Calculated properties

* Cu(110) slab, initially bare, with O surface coverage of 16.7 atoms per square nanometre, 0.72 nm² cell: rev-vdW-DF2//r2SCAN+rVV10 (remark: a rebuilt layer, which a real surface needn't reach; r2SCAN+rVV10 missed its lab check on level shifts; r2SCAN+rVV10's magnetism here may be an artefact) E_vac − EF 5.43 eV, ΔΦ relative to the unmodified surface 0.70 eV
* BH* on Mo(110), 1.12 nm² cell: rev-vdW-DF2 (remark: at best metastable in rev-vdW-DF2) electron work function at a surface coverage of 23.2 nm⁻² 4.62 eV, mean atoms-in-molecules (Bader) net charge per adsorbate at 23.2 per square nanometre -0.24 e